Computed values

Within DFT-r2SCAN, BaTiN2(001) in No. 61 (remark: on (001), next to Ti) is found to have a DFT-r2SCAN transition-state energy for bond cleavage in H2 of -0.42 eV. Ni2GaSn(010) in No. 31 was studied in DFT-r2SCAN (remark: on (010), next to Ni), where its DFT-r2SCAN transition-state energy for bond cleavage in H2 equals 0.23 eV and its final-state energy for H2 dissociation onto adjacent sites (r2SCAN) equals -0.05 eV.